Calculations on the reaction O-H* + FeCp2 → O-Fe(C5H5)* + CpH (first ligand exchange) on low-cristobalite SiO2(101) with 4.9 single silanol groups per square nanometre (1.63 nm² surface cell) with r²SCAN+rVV10 (remark: a structure isn't fully relaxed; its electronic state is in doubt) yield a transition-state interatomic distance of the H–C bond made in the reaction of 1.42 Å, a transition-state interatomic distance of the Fe–O bond made in the reaction of 1.96 Å, a transition-state interatomic distance of the O–H bond broken in the reaction of 1.21 Å, a TS bond length r(Fe–C), shortest of 5 bonds broken in the reaction of 2.15 Å, a length of the longest of 5 scissile Fe–C bonds in the TS geometry of 3.31 Å and a lower bound on the TS imaginary frequency of 1054 cm-1.